(10-10)-oriented Cu<sub>7</sub>Zn<sub>2</sub> surface [P-62m, hexagonal], 6.0 Å thick
functional: MACE-MPA-0 (machine-learned potential)
surface energy σ: 1.1 J/m²

Y5ZrN6 [C2/m], (010) surface, 15.3 Å film
functional: DFT (PBEsol)
surface energy σ: 2.2 J/m²

(001)-oriented MnAu<sub>2</sub>Ag<sub>6</sub> surface [C2/m, monoclinic], 12.1 Å thick
functional: DFT-LDA
remark: doubtful: it includes the strain energy of another functional's geometry
surface energy σ: 1.3 J/m²

(11-20)-oriented Y<sub>2</sub>LuScO<sub>6</sub> surface [P-6m2, hexagonal], 5.4 Å thick
functional: DFT (PBEsol)
surface energy σ: 1.4 J/m²

(010)-oriented Cd<sub>3</sub>ZnS<sub>3</sub>Se surface [Cm, monoclinic], 8.1 Å thick
functional: r2SCAN meta-GGA
surface energy σ: 0.4 J/m²

(100)-oriented LiBaGaP<sub>2</sub> surface [C2/m, monoclinic], 5.4 Å thick
functional: HSE06 hybrid DFT
surface energy σ: 0.9 J/m²

(001)-oriented Sc<sub>8</sub>Ta surface [I4/mmm, tetragonal], 6.7 Å thick
functional: r²SCAN+SOC
surface energy σ: 1.3 J/m²

(100)-oriented Pb<sub>3</sub>Sn<sub>2</sub>SSe<sub>4</sub> surface [I4/mmm, tetragonal], 6.4 Å thick
functional: optB88-vdW
remark: doubtful: it includes the strain energy of another functional's geometry
surface energy σ: 0.6 J/m²